Simulation summary

Within hybrid DFT (HSE06), MoAl2 (Cmmm) is found to have a B_0 of 154 GPa.

Within DFT (PBEsol), Ba3NiO4 (I4/mmm) is found to have a B_0 of 93 GPa.

Within PET-MAD-S 1.6 (machine-learned potential), Y5InN6 (P2/m) is found to have a B_0 of 156 GPa.

Within DFT (r2SCAN), RhAl (R-3m) is found to have a B_0 of 217 GPa.

CeZn2GaAl (Imm2) was studied in PET-OMat-S (machine-learned potential), where its B_0 equals 71 GPa.

VSiO2 (R-3m) was studied in SevenNet-l3i5 (machine-learned potential), where its B_0 equals 341 GPa.

Ra3Sr3S2O4 (P-1) was studied in DFT (PBEsol), where its B_0 equals 40 GPa.

Within DFT (PBEsol), Pd3AgCu2 (P4/mmm) is found to have a B_0 of 172 GPa.

Within PBEsol+D3(BJ)-ATM, cubic CsVF3 is found to have a B_0 of 81 GPa.

Al3PO7 (R3m) was studied in SevenNet-0 (machine-learned potential), where its B_0 equals 164 GPa.

Within DFT (PBEsol), LaInF6 (Fm-3m) is found to have a B_0 of 75 GPa.

Within SevenNet-0 (machine-learned potential), BaCaAu4Si4 (Cmmm) is found to have a B_0 of 83 GPa.